DFT results

[PBEsol] Zn4S3Se in P3m1, neutral zinc vacancy (site 2 of 4), 32-atom cell: mean outward relaxation of the nearest neighbours around the defect = -0.092 Å, maximum host-atom displacement Δr_max = 0.208 Å
[vdW-DF-cx] Sb2Te3 in R-3m, two-dimensional crystal, 1 layer: valence band maximum below the vacuum level = 5.00 eV